Relaxed structures from a DFT study of interstitial H in amorphous In-Al-Zn oxide (In:Al:Zn = 3:1:2)

They can include metastable forms and reference structures, such as a clean host or a free molecule. Learned potentials proposed many of the starting structures, and made any amorphous part.

A periodic cell (Al11HIn33O88Zn22, charge -1), relaxed in HSE06:
155
Lattice="12.5392 0 0 0 12.5392 0 0 0 12.5392" pbc="T T T"
O 2.163 8.503 0.128
Zn 9.879 0.406 0.191
O 0.674 3.563 0.151
O 9.954 4.378 0.412
O 4.085 4.115 0.451
O 5.978 0.879 0.87
O 11.721 0.916 0.873
Zn 0.075 11.621 0.943
Zn 4.156 0.059 0.996
O 8.006 10.193 0.987
O 2.82 1.49 1.104
O 12.36 6.022 1.09
In 10.335 6.826 1.176
Zn 0.689 7.808 1.165
O 8.329 7.337 1.307
Zn 6.41 2.701 1.543
O 6.214 5.255 1.54
Zn 7.025 11.885 1.47
O 4.565 8.336 1.659
In 6.549 8.956 1.701
O 8.813 0.136 1.837
O 11.323 8.591 1.815
In 9.923 10.351 1.818
O 1.657 10.651 1.873
Al 9.768 3.845 2.056
In 0.455 4.309 2.179
Zn 2.835 8.986 2.328
O 8.355 2.845 2.364
In 4.323 4.822 2.389
O 11.295 3.202 2.607
O 11.565 11.566 2.627
O 9.687 5.473 2.81
O 6.118 10.787 2.846
O 2.363 4.029 2.913
In 7.573 6.032 2.854
In 11.616 1.175 2.977
Al 8.525 1.254 3.143
O 5.146 2.977 3.135
O 1.386 7.765 3.061
O 3.788 12.396 3.079
In 3.117 1.982 3.15
Zn 1.861 11.828 3.337
O 6.98 7.938 3.584
O 1.022 1.028 3.726
Zn 12.174 8.51 3.704
O 3.996 6.242 3.811
O 9.442 10.303 3.834
Al 4.737 11.107 3.829
O 3.812 9.571 4.097
O 7.128 1.052 4.194
O 9.91 1.118 4.181
O 0.108 5.237 4.162
Zn 5.054 7.807 4.191
Zn 10.823 5.893 4.312
In 2.019 6.119 4.425
Zn 11.099 11.076 4.447
O 7.396 4.821 4.493
O 10.679 7.747 4.745
In 8.694 8.7 4.816
In 6.488 2.999 4.871
O 0.134 9.852 5.042
Zn 7.296 11.902 5.183
O 3.22 1.988 5.282
O 5.177 11.534 5.515
O 2.175 11.72 5.476
In 2.232 9.595 5.557
O 11.825 2.277 5.774
In 0.677 0.753 5.89
O 2.195 7.531 5.926
O 7.496 10.042 5.928
O 2.011 4.508 6.022
Zn 8.626 4.864 5.974
O 11.438 12.147 6.032
In 12.46 4.177 6.102
O 5.557 7.703 6.141
O 5.066 3.996 6.171
O 10.569 5.189 6.181
O 8.505 7.078 6.152
In 9.919 1.305 6.306
Al 3.379 3.443 6.26
In 3.674 0.278 6.433
O 8.195 2.928 6.391
O 8.404 12.399 6.781
In 5.661 9.838 6.883
Zn 3.756 7.245 7.008
Al 7.012 7.243 7.036
In 10.597 7.264 7.031
O 10.093 9.411 7.083
In 11.913 10.361 7.082
H 1.292 8.548 7.261
O 3.741 9.34 7.287
O 5.197 1.073 7.502
O 1.233 9.466 7.59
O 1.716 0.923 7.72
O 6.938 5.635 7.73
Al 5.415 4.73 7.776
In 8.478 10.434 7.926
Zn 6.855 0.234 7.961
O 3.418 2.947 7.961
O 12.343 3.726 8.209
O 4.109 5.808 8.202
Zn 7.777 2.894 8.294
O 7.104 8.506 8.257
O 10.213 1.728 8.416
O 6.301 11 8.524
Al 4.76 2.139 8.839
O 12.259 11.403 8.784
In 1.576 2.873 8.91
O 5.917 3.465 8.892
O 9.71 6.886 8.931
Al 3.1 9.403 8.941
Al 10.792 3.293 8.989
In 0.212 7.474 8.986
Zn 8.219 5.763 9.235
O 7.719 1.244 9.338
O 9.132 3.991 9.283
O 2.294 7.873 9.291
O 3.004 11.141 9.321
O 9.297 11.429 9.604
In 1.345 12.276 9.588
Al 9.464 0.724 9.795
In 2.882 5.93 9.966
Zn 6.471 8.76 10.05
O 11.489 8.844 10.081
O 4.513 9.226 10.103
O 4.802 1.12 10.28
O 2.757 3.881 10.336
O 0.761 5.953 10.306
Al 10.084 7.848 10.344
In 4.875 11.406 10.405
O 1.413 1.572 10.583
In 11.294 10.897 10.553
O 11.06 0.516 10.662
O 11.238 3.46 10.685
O 8.629 8.716 10.783
O 7.559 5.602 11.074
In 6.713 1.187 11.348
O 4.395 6.392 11.263
O 6.755 11.633 11.334
In 8.77 3.717 11.432
O 8.903 1.544 11.471
Zn 8.336 10.514 11.549
O 10.507 6.711 11.629
O 0.662 11.335 11.587
In 12.199 1.895 11.696
In 12.014 5.157 11.677
In 5.711 4.989 12
Zn 7.842 7.305 11.985
O 6.275 8.468 12.012
O 6.804 3.184 12.105
In 4.193 8.282 12.102
In 2.657 2.908 12.161
O 3.948 11.141 12.291
Zn 2.171 10.456 12.416
O 10.243 10.991 12.375

A periodic cell (Al11HIn33O88Zn22, charge -1), relaxed in r2SCAN:
155
Lattice="12.5392 0 0 0 12.5392 0 0 0 12.5392" pbc="T T T"
O 1.995 8.518 0.011
O 10.707 11.043 0.04
Zn 9.92 0.425 0.204
O 0.778 3.574 0.165
O 9.762 4.516 0.422
O 3.63 4.704 0.459
O 6.001 0.844 0.941
O 11.768 0.97 0.947
O 8.012 10.21 0.905
Zn 12.469 11.622 0.888
O 12.393 6.004 1.004
In 10.282 6.708 0.963
Zn 4.149 0.002 1.056
O 2.973 1.581 1.095
O 8.251 7.26 1.168
Zn 0.637 7.823 1.184
O 6.136 5.026 1.502
Zn 7.04 11.864 1.538
Zn 6.371 2.725 1.566
In 6.505 8.991 1.641
O 4.477 8.38 1.694
O 8.833 0.133 1.811
O 11.233 8.478 1.814
In 9.935 10.252 1.78
O 1.468 10.589 1.839
Al 9.709 3.895 2.057
In 0.474 4.336 2.153
O 8.331 2.852 2.399
In 4.211 4.757 2.429
Zn 2.741 9.075 2.406
O 11.255 3.263 2.557
In 7.487 5.974 2.738
O 9.622 5.522 2.801
O 11.536 11.578 2.813
O 6.102 10.744 2.898
In 11.621 1.275 3.033
Al 8.477 1.234 3.111
O 5.04 2.903 3.136
O 2.281 3.934 3.087
O 1.349 7.772 3.071
O 3.781 12.361 3.062
In 3.018 1.787 3.24
O 6.917 7.909 3.464
Zn 0.93 11.381 3.523
O 1.002 0.852 3.729
Zn 12.148 8.594 3.691
O 9.186 10.397 3.723
O 3.966 6.228 3.84
Al 4.689 11.127 3.87
O 0.016 5.339 4.111
Zn 4.971 7.851 4.062
O 3.756 9.581 4.135
O 7.076 1.028 4.159
O 9.845 1.018 4.186
Zn 10.755 6.086 4.222
In 1.985 6.066 4.409
O 7.286 4.847 4.466
Zn 10.467 11.543 4.488
O 10.614 7.942 4.733
In 8.52 8.739 4.676
In 6.426 2.976 4.797
O 0.343 9.975 4.885
Zn 7.181 11.963 5.263
O 2.966 1.872 5.472
O 11.761 2.349 5.572
O 5.15 11.537 5.587
In 2.28 9.585 5.704
In 0.767 0.949 5.882
Zn 8.539 4.858 5.935
O 2.042 11.711 5.944
In 12.3 4.273 6.01
O 10.422 5.314 6.044
O 2.144 7.437 5.993
O 5.566 7.737 5.975
O 7.584 10.094 6.021
O 11.394 12.27 5.998
O 4.96 3.852 6.111
O 1.9 4.511 6.071
O 8.442 7.281 6.14
In 9.899 1.438 6.346
O 8.203 2.912 6.358
Al 3.244 3.385 6.357
O 8.328 0.016 6.8
In 3.615 0.157 6.776
Zn 3.847 7.254 6.93
In 10.464 7.365 6.933
Al 6.916 7.173 6.963
In 5.722 9.799 6.954
In 12.148 10.61 6.998
O 3.777 9.291 7.27
O 7.093 5.481 7.449
O 10.326 9.552 7.361
Al 5.538 4.617 7.607
In 0.712 7.397 7.736
O 1.246 9.496 7.705
O 4.978 1.22 7.784
O 1.442 1.257 7.846
In 8.597 10.71 7.899
Zn 6.66 0.35 8.04
O 3.27 3.228 8.14
O 12.062 3.895 8.076
O 4.424 5.866 8.082
Zn 7.786 2.843 8.28
O 6.707 8.192 8.367
O 10.164 1.779 8.483
O 6.415 11.02 8.489
O 5.997 3.46 8.815
O 9.672 6.907 8.843
Al 2.828 9.424 8.787
O 12.242 11.609 8.786
In 1.31 3.147 8.893
H 11.011 9.259 8.859
Al 10.694 3.373 9.044
O 2.357 7.604 9.014
O 3.035 11.32 8.996
Al 4.577 2.436 9.22
Zn 8.153 5.789 9.162
O 9.051 4.023 9.342
O 7.683 1.238 9.394
In 1.385 12.474 9.561
O 9.319 11.51 9.693
In 3.196 5.767 9.777
O 11.341 9.016 9.77
Al 9.415 0.795 9.879
Zn 5.699 8.049 9.933
O 1.333 4.955 10.085
O 4.132 9.29 10.101
Al 10.168 7.778 10.275
O 4.727 1.094 10.438
In 4.758 11.396 10.374
O 4.017 3.74 10.545
O 1.524 1.845 10.595
In 11.302 11.044 10.555
O 11.325 3.519 10.685
O 11.012 0.628 10.784
O 7.397 5.601 10.972
O 4.62 6.668 11.007
O 8.829 8.594 11
O 6.624 11.59 11.304
In 6.659 1.136 11.41
O 10.907 6.708 11.444
Zn 7.821 10.155 11.423
O 8.842 1.589 11.549
In 8.604 3.76 11.457
In 12.36 5.176 11.524
O 0.756 11.529 11.457
In 12.28 1.948 11.755
In 5.462 4.886 11.882
Zn 7.654 7.291 11.868
O 6.204 8.641 11.921
In 2.807 2.964 12.133
O 6.664 3.162 12.12
In 4.05 8.451 12.16
O 3.897 11.044 12.339
Zn 2.053 10.506 12.432

A periodic cell (Al11HIn33O88Zn22, charge -1), relaxed in HSE06:
155
Lattice="12.5392 0 0 0 12.5392 0 0 0 12.5392" pbc="T T T"
O 1.993 8.497 0.005
O 10.677 11.052 0.035
Zn 9.909 0.43 0.209
O 0.779 3.576 0.158
O 9.758 4.499 0.413
O 3.646 4.679 0.458
O 6.008 0.825 0.922
O 11.757 0.99 0.936
O 7.996 10.202 0.906
Zn 12.45 11.634 0.87
O 12.399 5.99 0.992
In 10.3 6.693 0.956
Zn 4.145 0.024 1.088
O 2.974 1.601 1.098
O 8.29 7.246 1.173
Zn 0.632 7.817 1.189
O 6.128 5.064 1.495
Zn 6.372 2.699 1.56
In 6.482 8.996 1.645
Zn 7.056 11.869 1.564
O 4.463 8.383 1.7
O 8.827 0.15 1.825
O 11.233 8.467 1.804
In 9.933 10.215 1.752
O 1.46 10.583 1.842
Al 9.726 3.894 2.049
In 0.48 4.338 2.147
O 8.345 2.862 2.396
In 4.215 4.757 2.421
Zn 2.732 9.084 2.422
O 11.271 3.262 2.552
In 7.505 5.971 2.716
O 9.641 5.516 2.792
O 11.541 11.592 2.793
O 6.077 10.743 2.87
In 11.63 1.274 3.014
Al 8.495 1.257 3.12
O 5.054 2.919 3.123
O 2.283 3.923 3.057
O 1.338 7.773 3.073
O 3.784 12.394 3.099
In 2.997 1.813 3.226
O 6.923 7.901 3.444
Zn 0.921 11.39 3.514
Zn 12.153 8.61 3.71
O 9.231 10.349 3.692
O 0.99 0.865 3.756
O 3.941 6.223 3.818
Al 4.688 11.127 3.856
O 0.037 5.331 4.117
Zn 4.972 7.831 4.063
O 3.752 9.596 4.147
O 9.868 1.03 4.181
O 7.094 1.062 4.162
Zn 10.771 6.079 4.221
O 7.304 4.855 4.447
In 1.978 6.097 4.421
Zn 10.466 11.554 4.458
O 10.62 7.933 4.739
In 8.524 8.728 4.667
In 6.435 3.004 4.777
O 0.376 9.993 4.9
Zn 7.195 11.988 5.274
O 2.98 1.916 5.445
O 11.757 2.355 5.613
O 5.181 11.545 5.556
In 2.305 9.624 5.738
In 0.737 0.932 5.909
Zn 8.547 4.855 5.931
In 12.303 4.274 6.02
O 10.433 5.32 6.041
O 2.165 7.47 5.993
O 5.563 7.738 5.976
O 7.598 10.095 5.972
O 2.083 11.749 5.971
O 11.399 12.252 5.992
O 4.966 3.843 6.105
O 1.897 4.531 6.066
O 8.439 7.283 6.141
In 9.905 1.449 6.345
O 8.213 2.919 6.353
Al 3.24 3.415 6.356
In 3.702 0.232 6.598
O 8.359 0.027 6.781
In 10.463 7.36 6.936
In 5.762 9.778 6.946
Al 6.911 7.154 6.957
Zn 3.849 7.287 6.974
In 12.142 10.598 7.004
O 3.807 9.338 7.304
O 7.089 5.466 7.448
O 10.334 9.545 7.356
Al 5.536 4.603 7.604
In 0.725 7.425 7.716
O 1.261 9.511 7.702
O 4.969 1.174 7.8
O 1.362 1.287 7.86
In 8.641 10.735 7.86
Zn 6.648 0.305 8.107
O 3.257 3.206 8.129
O 12.062 3.923 8.087
O 4.404 5.836 8.066
Zn 7.794 2.846 8.277
O 6.675 8.139 8.367
O 6.539 10.964 8.428
O 10.159 1.8 8.478
O 5.985 3.438 8.799
O 9.679 6.904 8.844
Al 2.838 9.431 8.82
O 12.235 11.588 8.786
In 1.299 3.15 8.9
H 11.008 9.258 8.882
O 2.377 7.602 8.986
Al 10.696 3.385 9.05
Al 4.564 2.423 9.214
Zn 8.154 5.789 9.17
O 2.968 11.267 9.156
O 7.687 1.246 9.393
O 9.052 4.021 9.368
In 1.352 12.484 9.549
O 9.34 11.535 9.664
In 3.199 5.756 9.765
O 11.317 9.028 9.794
Al 9.42 0.806 9.872
Zn 5.688 8.052 9.947
O 1.345 4.956 10.09
O 4.137 9.27 10.15
Al 10.156 7.776 10.281
O 4.728 1.093 10.442
O 4.006 3.727 10.539
In 4.659 11.406 10.48
O 1.514 1.843 10.596
In 11.285 11.063 10.555
O 11.347 3.528 10.68
O 11.014 0.648 10.778
O 7.384 5.585 10.979
O 4.605 6.637 11.01
O 8.801 8.572 10.989
O 6.584 11.575 11.237
In 6.656 1.118 11.396
O 10.913 6.707 11.442
Zn 7.767 10.126 11.431
O 8.829 1.582 11.546
In 8.585 3.749 11.466
In 12.367 5.177 11.513
O 0.724 11.527 11.471
In 12.277 1.957 11.749
In 5.457 4.864 11.88
Zn 7.656 7.268 11.893
O 6.187 8.602 11.96
In 2.796 2.967 12.13
O 6.656 3.148 12.122
In 4.035 8.384 12.178
Zn 2.026 10.483 12.428
O 3.861 11.058 12.405

A periodic cell (Al11In33O88Zn22), relaxed in r2SCAN:
154
Lattice="12.5392 0 0 0 12.5392 0 0 0 12.5392" pbc="T T T"
O 10.734 11.043 0.022
O 0.871 3.594 0.128
Zn 9.988 0.456 0.177
O 9.91 4.476 0.449
O 3.755 4.659 0.444
Zn 12.48 11.599 0.84
O 6.092 0.901 0.943
O 11.861 0.968 0.936
O 8.053 10.198 0.897
O 12.457 6.059 1.037
In 10.342 6.724 1.025
Zn 4.27 0.022 1.056
O 3.015 1.537 1.079
Zn 0.69 7.948 1.106
O 8.314 7.271 1.19
O 6.218 5.029 1.535
O 4.416 8.437 1.507
Zn 7.118 11.884 1.486
Zn 6.476 2.769 1.578
In 6.48 9.009 1.595
O 8.926 0.129 1.799
O 11.284 8.514 1.819
In 9.963 10.282 1.773
O 1.485 10.426 1.752
Al 9.811 3.881 2.089
In 0.56 4.359 2.144
O 8.432 2.84 2.425
In 4.273 4.722 2.432
Zn 2.841 9.034 2.464
O 11.365 3.259 2.599
O 9.696 5.515 2.83
In 7.554 5.99 2.763
O 6.152 10.758 2.84
O 11.614 11.543 2.787
In 11.703 1.245 3.008
O 1.397 7.779 2.98
O 3.817 12.322 3.032
Al 8.586 1.213 3.126
O 5.12 2.889 3.147
O 2.352 3.88 3.053
In 3.082 1.756 3.238
O 6.882 7.923 3.432
Zn 0.985 11.306 3.442
O 1.073 0.768 3.709
Zn 12.195 8.588 3.672
O 9.267 10.416 3.731
O 4.003 6.255 3.756
Al 4.771 11.135 3.858
O 0.095 5.356 4.121
O 3.866 9.569 4.104
O 7.181 1.03 4.171
O 9.962 0.987 4.199
Zn 10.835 6.09 4.243
Zn 5.017 7.807 4.198
In 2.055 6.114 4.427
O 7.383 4.852 4.487
Zn 10.617 11.465 4.53
In 8.485 8.783 4.604
O 10.65 7.948 4.748
In 6.529 2.972 4.792
O 0.389 9.945 4.891
Zn 7.25 11.987 5.291
O 3.042 1.821 5.456
In 2.338 9.544 5.628
O 5.228 11.557 5.567
O 11.872 2.33 5.663
In 0.822 0.829 5.843
O 2.188 7.506 5.933
In 12.418 4.272 5.994
O 2.004 4.492 6.005
Zn 8.644 4.862 5.954
O 8.372 7.275 6.03
O 7.639 10.105 6.014
O 2.103 11.616 6.005
O 5.059 3.829 6.107
O 10.554 5.418 6.134
O 5.518 7.743 6.074
O 11.5 12.182 6.051
Al 3.337 3.36 6.291
In 10.008 1.403 6.367
O 8.327 2.931 6.377
O 8.421 0.018 6.814
In 3.666 0.116 6.839
In 10.293 7.492 6.865
In 5.781 9.814 6.949
Al 6.901 7.161 6.966
Zn 3.662 7.278 7.123
O 3.794 9.443 7.188
In 12.267 10.517 7.167
O 10.381 9.554 7.288
O 7.173 5.49 7.478
Al 5.609 4.623 7.603
O 1.561 1.108 7.787
O 5.052 1.215 7.813
In 8.672 10.702 7.904
Zn 6.761 0.384 8.025
O 3.308 3.183 8.081
O 12.235 3.958 8.11
O 4.451 5.824 8.068
Zn 7.866 2.901 8.296
O 1.269 9.565 8.324
O 6.843 8.202 8.366
O 10.286 1.819 8.495
O 6.502 11.045 8.478
In 1.373 2.947 8.74
O 6.046 3.483 8.836
O 9.882 6.945 8.816
Al 3.04 9.597 8.76
O 12.179 11.748 8.797
Al 10.802 3.421 9.032
O 3.226 11.484 8.958
O 2.802 7.728 9.068
Al 4.63 2.45 9.197
Zn 8.292 5.866 9.16
O 9.165 4.087 9.33
O 7.777 1.281 9.381
In 1.431 12.389 9.549
O 9.367 11.531 9.694
In 3.271 5.753 9.808
Al 9.504 0.831 9.876
Zn 5.845 8.08 9.941
In 0.985 8.059 10.033
O 4.357 9.461 10.054
O 11.664 8.908 10.167
O 1.193 5.919 10.291
Al 10.285 7.837 10.291
In 4.912 11.526 10.364
O 4.804 1.203 10.5
O 1.578 1.853 10.526
O 3.921 3.791 10.475
In 11.314 10.998 10.532
O 11.454 3.52 10.658
O 11.052 0.617 10.835
O 8.895 8.683 10.873
O 7.522 5.68 10.969
O 4.717 6.71 11.008
O 6.739 11.687 11.347
In 6.767 1.236 11.414
Zn 7.912 10.224 11.408
O 0.81 11.541 11.437
O 8.923 1.675 11.54
In 8.705 3.841 11.461
O 10.772 6.635 11.48
In 12.312 5.179 11.615
In 12.367 1.94 11.739
In 5.577 4.987 11.926
Zn 7.803 7.381 11.866
O 6.3 8.681 11.903
O 1.841 8.54 12.042
In 4.09 8.566 12.016
In 2.909 2.929 12.139
O 6.746 3.253 12.111
O 3.983 11.075 12.309
Zn 2.149 10.603 12.425
